{"formula": "Pd3S", "sg": "Cmcm", "case": "r2SCAN structure, axes b < c < a", "xc": "r2SCAN with spin–orbit coupling", "(ρ₀λ)_a, constant mean free path [×10⁻¹⁶ Ω m²]": 19.9, "b-axis ρ₀λ figure of merit in the constant-mean-free-path approximation [×10⁻¹⁶ Ω m²]": 47.5, "c-axis ρ₀λ figure of merit in the constant-mean-free-path approximation [×10⁻¹⁶ Ω m²]": 42.2, "resistivity scaling figure of merit ρλ (constant-λ approximation, from orientation-averaged σ) [×10⁻¹⁶ Ω m²]": 31.6}
{"formula": "LaNi2Sn2", "sg": "No. 139", "case": "crystal structure from r2SCAN", "xc": "LAK", "(ρ₀λ)_a, constant mean free path [×10⁻¹⁶ Ω m²]": 13.4, "c-axis ρ₀λ figure of merit in the constant-mean-free-path approximation [×10⁻¹⁶ Ω m²]": 10.7, "resistivity scaling figure of merit ρλ (constant-λ approximation, from orientation-averaged σ) [×10⁻¹⁶ Ω m²]": 12.3}
{"formula": "BaPd2Bi2", "sg": "No. 11", "case": "DFT-r2SCAN optimised structure, b_0 < a_0 < c_0", "xc": "LAK", "remark": "without dispersion, so weakly bound layers or chains may lie too far apart", "resistivity scaling figure of merit ρλ (constant-λ approximation, from orientation-averaged σ) [×10⁻¹⁶ Ω m²]": 18.9}
{"formula": "YAg", "sg": "No. 221", "case": "crystal structure from r2SCAN", "xc": "r2SCAN meta-GGA", "ρ₀ × λ, isotropic constant electron mean free path [×10⁻¹⁶ Ω m²]": 12.5}
{"formula": "Zr4CuP", "sg": "No. 124", "case": "crystal structure from r2SCAN", "xc": "r2SCAN meta-GGA", "(ρ₀λ)_a, constant mean free path [×10⁻¹⁶ Ω m²]": 21.3, "c-axis ρ₀λ figure of merit in the constant-mean-free-path approximation [×10⁻¹⁶ Ω m²]": 12.8, "resistivity scaling figure of merit ρλ (constant-λ approximation, from orientation-averaged σ) [×10⁻¹⁶ Ω m²]": 17.5}
{"formula": "delta-Ga", "case": "crystal structure from r2SCAN", "xc": "r2SCAN with spin–orbit coupling", "(ρ₀λ)_a, constant mean free path [×10⁻¹⁶ Ω m²]": 11.5, "c-axis ρ₀λ figure of merit in the constant-mean-free-path approximation [×10⁻¹⁶ Ω m²]": 10.3, "resistivity scaling figure of merit ρλ (constant-λ approximation, from orientation-averaged σ) [×10⁻¹⁶ Ω m²]": 11.1}
{"formula": "RhB", "sg": "No. 194", "case": "crystal structure from r2SCAN", "xc": "LAK", "(ρ₀λ)_a, constant mean free path [×10⁻¹⁶ Ω m²]": 23.2, "c-axis ρ₀λ figure of merit in the constant-mean-free-path approximation [×10⁻¹⁶ Ω m²]": 13.4, "resistivity scaling figure of merit ρλ (constant-λ approximation, from orientation-averaged σ) [×10⁻¹⁶ Ω m²]": 18.7}
{"formula": "Li7Sn2", "sg": "No. 65", "case": "r2SCAN-optimized geometry with lattice parameters c < a < b", "xc": "r2SCAN meta-GGA", "(ρ₀λ)_a, constant mean free path [×10⁻¹⁶ Ω m²]": 54.6, "b-axis ρ₀λ figure of merit in the constant-mean-free-path approximation [×10⁻¹⁶ Ω m²]": 133, "c-axis ρ₀λ figure of merit in the constant-mean-free-path approximation [×10⁻¹⁶ Ω m²]": 28.7, "resistivity scaling figure of merit ρλ (constant-λ approximation, from orientation-averaged σ) [×10⁻¹⁶ Ω m²]": 49.5}
{"formula": "Sc2RuSi2", "sg": "No. 12", "case": "relaxed using the r2SCAN functional, b the shortest axis and a the longest", "xc": "r2SCAN with spin–orbit coupling", "resistivity scaling figure of merit ρλ (constant-λ approximation, from orientation-averaged σ) [×10⁻¹⁶ Ω m²]": 29.5}
{"formula": "Ca3Ga5", "sg": "No. 63", "case": "r2SCAN-relaxed structure, a < b < c", "xc": "DFT (PBEsol)", "(ρ₀λ)_a, constant mean free path [×10⁻¹⁶ Ω m²]": 18.3, "b-axis ρ₀λ figure of merit in the constant-mean-free-path approximation [×10⁻¹⁶ Ω m²]": 56.2, "c-axis ρ₀λ figure of merit in the constant-mean-free-path approximation [×10⁻¹⁶ Ω m²]": 40.8, "resistivity scaling figure of merit ρλ (constant-λ approximation, from orientation-averaged σ) [×10⁻¹⁶ Ω m²]": 31.0}
{"formula": "Y5Ru2", "sg": "No. 15", "case": "relaxed using the r2SCAN functional, b the shortest axis and a the longest", "xc": "LAK", "resistivity scaling figure of merit ρλ (constant-λ approximation, from orientation-averaged σ) [×10⁻¹⁶ Ω m²]": 33.3}
{"formula": "PdAsSe", "sg": "P213", "case": "r2SCAN structure", "xc": "LAK", "ρ₀ × λ, isotropic constant electron mean free path [×10⁻¹⁶ Ω m²]": 18.7}